Simulation summary

1. Ba5 Bi4 in Cmce: DFT-r2SCAN distance from Bi to its farthest first-shell neighbor 3.620 Å
2. bismuth triselenide in C2/m, under an applied pressure of 1 GPa: HSE06+D3 distance from Bi to its farthest first-shell neighbor 3.053 Å, change in cell volume -5.182 %
3. As3 Bi1 Se6 in P2_1/m, biaxial ε_∥ = +0.75%, (001) plane: DFT-HSE06 distance from Bi to its farthest first-shell neighbor 3.859 Å
4. Bi1 La1 O4 in C2/c, -0.5% [010] uniaxial strain: DFT-HSE06 distance from Bi to its farthest first-shell neighbor 2.335 Å, ⟨ε_⊥⟩ 0.121 %
5. bismuthinite (bismuth trisulfide), -2% [001] uniaxial strain: r2SCAN+D3(BJ) distance from Bi to its farthest first-shell neighbor 3.409 Å, ⟨ε_⊥⟩ 0.558 %
6. Sc4BiSe3 in Pmmm, -1.2% uniaxial strain along [010]: DFT-r2SCAN distance from Bi to its farthest first-shell neighbor 2.940 Å, ⟨ε_⊥⟩ 0.164 %
7. bismuth tetroxide in C2/c, biaxial ε_∥ = -1.5%, (100) plane: DFT-HSE06 distance from Bi to its farthest first-shell neighbor 2.304 Å, lattice strain Δd/d_0 of the (100) planes 0.483 %
8. bismuth diselenide in C2/m, -1.2% [010] uniaxial strain: HSE06+D3 distance from Bi to its farthest first-shell neighbor 2.982 Å, ⟨ε_⊥⟩ 0.251 %